{"formula": "wurtzite aluminum nitride", "case": "O–Zr complex (ON–ZrAl), charge +1, spin 1/2, about Cs symmetry, nucleus: Al with 4 N at 1.86 to 1.90 Å, 3.19 Å from the atom with the most spin, mean of 2 alike", "xc": "DD-PBE0 on HSE06 geometries", "quadrupole coupling eQVzz/h of ²⁷Al [MHz]": -2.75, "net spin on the atom (in its Voronoi cell) [electrons]": 0.006}
{"formula": "alpha-aluminum oxide", "sg": "R-3c, #167", "case": "Ta incorporated on the Al sublattice (TaAl), charge -3, spin 1/2, about C1 symmetry, nucleus: Al with 5 O at 1.82 to 2.10 Å, 2.52 Å from the atom with the most spin", "xc": "DD-PBE0 on HSE06 geometries", "remark": "this charge is never the stable one", "quadrupole coupling eQVzz/h of ²⁷Al [MHz]": -9.06, "net spin on the atom (in its Voronoi cell) [electrons]": 0.037}